First-principles data

r2SCAN meta-GGA run on wurtzite GaN in P63mc, C on Ga's site next to Ca on Ga's site finished: transition level above valence band (+1/0) = 0.31 eV
HSE06 hybrid DFT run on HfZrO4 in Pc, La on Zr's site next to Sr on Hf's site, an ordered alloy finished: transition level above valence band (0/-1) = 0.78 eV, transition level below conduction band (0/-1) = 4.80 eV, transition level above valence band (-1/-3) = 1.44 eV, transition level below conduction band (-1/-3) = 4.14 eV
r2SCAN with HSE06 band edges run on GaGeO3 in P-31m, point defect V_O finished: transition level above valence band (+2/+1) = 1.40 eV, transition level below conduction band (+2/+1) = 2.53 eV, transition level above valence band (+1/0) = 1.64 eV, transition level below conduction band (+1/0) = 2.29 eV
r2SCAN with HSE06 band edges run on BaZnF4 in Cmc21, point defect Li_Zn (remark: further charges may be stable) finished: transition level above valence band (0/-1) = 1.84 eV, transition level below conduction band (0/-1) = 5.29 eV
r2SCAN with HSE06 band edges run on Cu3PS4 in Pmn21, N on S's site, site 2a at 0 0.14 0.62 finished: transition level above valence band (0/-1) = 0.13 eV, transition level below conduction band (0/-1) = 2.11 eV
r2SCAN with HSE06 band edges run on Mg2CdZnO4 in I-42m, point defect Li_Cd (remark: further charges may be stable) finished: transition level above valence band (0/-1) = 1.18 eV, transition level below conduction band (0/-1) = 1.81 eV
r2SCAN with HSE06 band edges run on ZnTi(BO3)2 in P21/c, point defect V_Ti finished: transition level above valence band (+4/+3) = 0.51 eV, transition level below conduction band (+4/+3) = 3.88 eV, transition level above valence band (+1/0) = 1.54 eV, transition level below conduction band (+1/0) = 2.85 eV, transition level above valence band (0/-3) = 1.98 eV, transition level below conduction band (0/-3) = 2.40 eV
HSE06 hybrid DFT run on monoclinic HfO2, F_i-H_i associate (remark: F_i–H_i can rearrange into a lower defect) finished: transition level above valence band (+1/0) = 0.94 eV, transition level below conduction band (+1/0) = 4.75 eV, transition level above valence band (0/-2) = 4.44 eV, transition level below conduction band (0/-2) = 1.24 eV
HSE06 hybrid DFT run on wurtzite BeO in P63mc, vacancy of Be next to a vacancy of Be (remark: v_Be–v_Be can rearrange into a lower defect) finished: transition level above valence band (0/-1) = 1.83 eV, transition level below conduction band (0/-1) = 7.75 eV, transition level above valence band (-1/-2) = 2.41 eV, transition level below conduction band (-1/-2) = 7.17 eV
r2SCAN with HSE06 band edges run on LaAs2 in Cc, S on As's site, site 4a at 0.2 0.38 0.1 (remark: further charges may be stable) finished: transition level above valence band (+1/0) = 1.04 eV, transition level below conduction band (+1/0) = 0.01 eV
HSE06 hybrid DFT run on okayamalite (Ca2SiB2O7), point defect P_Si (remark: further charges may be stable) finished: transition level above valence band (+1/-1) = 5.48 eV, transition level below conduction band (+1/-1) = 2.24 eV, transition level above valence band (-1/-3) = 6.87 eV, transition level below conduction band (-1/-3) = 0.85 eV
PBE0 run on monoclinic ZrO2 in P21/c, F_O-Sc_Zr associate finished: transition level above valence band (+1/0) = 0.68 eV
HSE06 hybrid DFT run on CsRb2CdH5 in I4/mcm, point defect Cd_Rb finished: transition level above valence band (+1/-1) = 2.38 eV, transition level below conduction band (+1/-1) = 1.41 eV
HSE06 hybrid DFT run on TlBiTe2 in R-3m, point defect Tl_i finished: transition level above valence band (+1/0) = 0.67 eV, transition level below conduction band (+1/0) = 0.00 eV
r2SCAN+rVV10 with HSE06 band edges run on Ge4Se3S in P-1, point defect Ga_Ge, Wyckoff 2i, at 0.24 0.87 0.38 in direct coordinates finished: transition level above valence band (+1/0) = 0.31 eV, transition level below conduction band (+1/0) = 1.15 eV, transition level above valence band (0/-1) = 0.45 eV, transition level below conduction band (0/-1) = 1.00 eV
HSE06 hybrid DFT run on YScSe3 in C2/m, F on Se's site, site 4i at 0.25 0 0.74 finished: transition level above valence band (+1/0) = 1.43 eV, transition level below conduction band (+1/0) = 0.01 eV